First-principles data

| Crystal | Symmetry | Method | Unit cell dimension a [Å] | c lattice constant [Å] | Mass per unit volume [g/cm^3] | Mean NN distance [Å] |
|---|---|---|---|---|---|---|
| Mg2PtPd | P4/mmm | DFT (r2SCAN) | 3.008 | 6.854 | 9.373 | 2.728 |